| Compound | Symmetry | Case | Method | Remark | Calculated band gap [eV] |
|---|---|---|---|---|---|
| Sc5SeS4 | R-3m | - | MS-PBEl | - | 0.0 |
| Zn4Cd6SeSTe8 | P1 | -0.5% biaxial strain in the (001) plane | HSE06 | - | 1.6 |
| Ti4PdPtNi2Si4 | Pm | - | HSE03 | - | 0.8 |
| Sn2InPd4Sb | I4/mmm | - | HSE06 | - | 0.0 |
| potassium hexafluoroaluminate | I4/m | - | HSE06 | - | 8.7 |
| AuMgSb | F-43m | +1% equibiaxial strain in (001) | HSEsol | - | 0.0 |
| Ir3Ge | Pm-3m | in the unit cell of Ni3Ge | MS-B86bl | - | 0.0 |
| Al3Ga3N5P | Pmm2 | uniaxial strain ∥ [010]: -1% | r²SCAN | - | 0.0 |
| Sr2ZrAu3Sb4 | P-4m2 | on the lattice of Sr2ZrPd3Sb4 | HSE06 | - | 0.0 |
| CH7P7Se4 | Pc | - | rVV10 | - | 0.7 |
| C10H6S2 | P-1 | - | rVV10 | - | 2.3 |
| cesium uranyl chloride | C2/m | +2.25% equibiaxial strain in (001) | LDA+U | - | 3.1 |
| C3Br3N3 | C2/c | - | HSE06+D3(BJ) | - | 4.8 |
| ZrHf4S8Te2 | C2/m | 0.5 GPa | r²SCAN+D3(BJ) | doubtful: the gap is so narrow that the bands may be crossed or inverted | 0.1 |
| C2H4FNS | P-1 | - | HSE06+D3(BJ) | - | 3.9 |
| AlCo4Mn2Ge | P4/mmm | uniaxial strain ∥ [001]: -1.5% | r²SCAN | - | 0.0 |